DFT results

formula; space group; system; measured; functional; result
brucite MgH2O2; #164; -; -; HSE; computed energy band gap 6.41 eV
wurtzite cuprous iodide; -; -; CuI (γ, zincblende, F-43m): band gap = 3.12 eV (0 K, direct); PW91; computed energy band gap 1.31 eV
Si2GeSn; #115; (001) biaxial strain, ε = -2%; -; GGA-PBEsol; cell volume per atom 23.5 Å^3/atom
B1 lead(II) telluride; -; -; smallest direct gap = 0.32 eV (rocksalt, 300 K, direct); GW (G0W0 from PBE); computed E_g (direct) 1.066 eV
LiCoTe2; #166; -; -; GGA-PBEsol; cell volume per atom 20.6 Å^3/atom
Cd2HgS3; #156; -; -; GW (G0W0 from PBE); computed E_g (direct) 0.967 eV
CsCl-type ruthenium monosilicide; #221; -; -; r²SCAN; cell volume per atom 12.4 Å^3/atom
TaRhAl2; #123; at the lattice parameters of TaRhCo2; -; GGA-PBEsol; "average DOS within approximately ±0.2 eV of the Fermi level 0.461 states/eV per atom; mean carrier speed at the Fermi energy 5.470 10⁵ m/s; free-carrier plasma energy averaged over all directions 6.057 eV; ω_p (basal plane) 6.687 eV; unscreened plasma frequency along c 4.541 eV; ρ_0λ averaged over transport directions 9.582 10⁻¹⁶ Ω m²"
hcp zirconium; -; at a pressure of 4 GPa; -; optB86b-vdW; softest optical mode frequency at q = 0 (negative if unstable) 65.77 cm-1
wurtzite BP; P63mc; -; BP (zinc blende, F-43m): band gap = 2.0 eV; HSE06@PBE; computed energy band gap 1.67 eV
In4P3As; I-42m; -; -; LDA; bulk modulus B 69 GPa
Ge2SiC; P-4m2; +1.5% biaxial strain in the (001) plane; -; GFN1-xTB (tight binding); "average DOS within approximately ±0.2 eV of the Fermi level 0.085 states/eV per atom; ΔE vs. the undeformed cell 3.794 meV/atom; half-trace of the in-plane stress tensor (compression negative) 2.238 GPa"